[r2SCAN+SOC] K2AuBr2Cl2 (Cmmm): energy of mixing from K2AuBr4 and K2AuCl4 in the P4/mmm structure = -0.136 meV/atom